Calculated properties

Calculations on rhombohedral GeSi7C2 (space group R3m) (at p = 6 GPa) with MACE-MPA-0 (machine-learned potential) yield a mean atomic volume of 15.5 A^3/atom.

Calculations on monoclinic LuAgSe2 (space group P2/m) with DFT (PBEsol) yield a hole effective mass m_h* harmonically averaged over directions of 0.271 m_0, a modulus of rigidity (Hill average) of 20.82 GPa, a VRH-averaged elastic modulus E of 55.38 GPa, a ν (Hill average) of 0.330 and a longitudinal sound velocity v_l (polycrystalline) of 3.305 km s⁻¹.

Calculations on tetragonal BaSr2Y (space group P4/mmm) with DFT-LDA (remark: doubtful: it includes the strain energy of another functional's geometry) yield a heat of formation of 0.19 eV/atom.

Calculations on rhombohedral SnGeO3 (space group R-3) with GW (G0W0 from r2SCAN) yield a calculated bandgap of 3.53 eV.